First-principles data

Compound	Case	Theory	Remark	¹⁷O C_Q [MHz]	EFG asymmetry parameter η
amorphous InGaZnO4	O atom (neighbours Ga at 1.85 Å (which has 4 O), Ga at 1.89 Å (4 O), Zn at 1.93 Å (4 O); 3.27 Å from the defect) at an O vacancy (charge +2; the missing O was bonded to 2 In and 1 Zn; nearest metals In at 2.2 Å, Ga at 2.4 Å, Zn at 2.7 Å, Ga at 3.0 Å and In at 3.0 Å)	r²SCAN	such values missed their lab check; a learned potential made the glass	5.42	0.73